Simulation summary

Crystal & Space group & Theory & Result \\
\hline
LaSc3Ag4 & P4/mmm & r2SCAN & mean Bader atomic volume of lanthanum 22.9 Å^3; mean Bader atomic volume of scandium 13.0 Å^3; mean Bader atomic volume of silver 28.3 Å^3 \\
Sc3Ni2Sn4 & C2/m & r2SCAN & mean Bader atomic volume of scandium 12.6 Å^3; mean Bader atomic volume of nickel 15.5 Å^3; mean Bader atomic volume of tin 28.6 Å^3 \\
ScMgAu & P63/mmc & r2SCAN & mean Bader atomic volume of scandium 11.8 Å^3; mean Bader atomic volume of magnesium 7.2 Å^3; mean Bader atomic volume of gold 39.7 Å^3 \\
Zr2Zn3Al3 & Pmmm & r2SCAN & mean Bader atomic volume of zirconium 15.6 Å^3; mean Bader atomic volume of zinc 17.5 Å^3; mean Bader atomic volume of aluminum 16.4 Å^3 \\